(benzene)(1,3-cyclohexadiene)ruthenium adsorbed on W(110), with half a layer of O in threefold hollows (2×1), coverage 0.88 per nm², intact by r2SCAN+rVV10 (remark: at best metastable, as a reacted form is lower in r2SCAN+rVV10) -> shortest bond from adsorbate H to surface W 2.47 Å, largest change in Ru-C bond length on adsorption 0.022 Å, largest change in C-H bond length on adsorption 0.017 Å, largest change in C-C bond length on adsorption -0.012 Å